Calculated properties

Compound; Space group; System; Method; Remark; Result
ZnAu₃Y₄; P4/mmm; neutral point defect V(Zn), 32-atom cell, from the pure elements; DFT-PBEsol; -; defect formation enthalpy ΔHf 1.30 eV
InZn₂La(001) slab; Pmma; 7.7 Å film; r2SCAN+SOC; -; work function 3.51 eV
Fe₂NbTaB₂; Amm2; point defect Co(Fe) (next to 1 B, 4 Fe, 1 Nb and 4 Ta), 1 in 10; DFT-PBEsol; -; substitution energy 0.10 eV
AuSrP(100) slab; I4̄m2; 6.4 Å film; hybrid DFT (HSE06); -; work function 3.47 eV
Sc2Ir3RuAs4; C222; -; DFT (r2SCAN); doubtful: the cell and its end members may not have kept one structure; mixing energy relative to ScRu₂As₂ and ScIr₂As₂ in the I4/mmm structure -10.87 meV/atom
MgZnSe2; P3m1; neutral Se vacancy (site 4 of 6), 36-atom cell, from the pure elements; MACE-MPA-0+D3(BJ) (machine-learned potential); -; defect formation enthalpy ΔHf 4.22 eV
In₃Co₂Zr₃; P31m; neutral point defect Zr(Co), 24-atom cell; DFT (r2SCAN); -; density of states within about 0.4 eV of the Fermi energy 0.662 states/eV per atom
Mg4Sc3Ag; P4/mmm; Hf substituting for Sc (14-fold site), 1 in 12; DFT-PBEsol; -; substitution energy 0.58 eV